First-principles data

the transition state of the gas-phase protolysis MoOF4 + (CH3)2NNH2 → MoO(CH3N(CH3)NH)F3 + HF, singlet path by ωB97X-D3(BJ) → d(Mo–F) of the breaking bond 2.27 angstrom, Mo–F Mayer BO (bond being broken) 0.36, d(H–N) of the breaking bond 1.24 angstrom, H–N Mayer BO (bond being broken) 0.47, length of the developing molybdenum–nitrogen bond 2.11 angstrom, MBO(Mo···N) for the bond being formed 1.18